Computed values

DFT-HSE06 gives the La_Al–Y_Al pair in alpha-Al2O3 (#167) (charge -1, spin 1/2, about C1 symmetry, nucleus: Y with 7 O at 2.08 to 3.04 Å, part of the defect and with the most spin) (remark: hardly checked against measurements for such a metal; the orbital term is left out, and may be large; the isotropic part lacks core polarization) a ⁸⁹Y HFC principal value (smallest in magnitude) of -76.5 MHz, an intermediate-magnitude principal value of the ⁸⁹Y hyperfine tensor of -83.8 MHz and a ⁸⁹Y hyperfine A-tensor eigenvalue of largest magnitude of -103 MHz.
DFT-HSE06 gives the F_O–N_O pair in cubic O3Y2 (charge +1, spin 1/2, about C1 symmetry, nucleus: Y with 4 O at 2.16 to 2.30 Å, 1 N at 2.31 Å and 1 F at 2.53 Å, 2.31 Å from the atom with the most spin) (remark: the isotropic part lacks core polarization) a ⁸⁹Y HFC principal value (smallest in magnitude) of 8.00 MHz, an intermediate-magnitude principal value of the ⁸⁹Y hyperfine tensor of 8.45 MHz and a ⁸⁹Y hyperfine A-tensor eigenvalue of largest magnitude of 8.74 MHz.